MACE-MPA-0 (machine-learned potential) gives rutile-type iridium oxide (shear strain of +2.25% between the [100] and [001] directions) an energy difference ΔE with respect to the unstrained lattice of 1.750 meV atom⁻¹ and a shear stress component of 2.247 GPa. PET-OMAD-S (machine-learned potential) gives Al₅PSb₄ (#82) ((001) biaxial strain, ε = +1.2%) an energy difference ΔE with respect to the unstrained lattice of 1.913 meV atom⁻¹ and an avg. in-plane stress (+ = tension) of 0.948 GPa. LDA gives CuGaSeTe (I212121) (+2.4% biaxial strain in the (100) plane) an energy difference ΔE with respect to the unstrained lattice of 6.670 meV atom⁻¹ and an avg. in-plane stress (+ = tension) of 1.836 GPa. GGA-PBEsol gives MgCd₄S₂Se₃ (#160) (-3% uniaxial strain parallel to [0001]) an energy difference ΔE with respect to the unstrained lattice of 4.567 meV atom⁻¹ and a uniaxial stress (tension positive) of -1.805 GPa.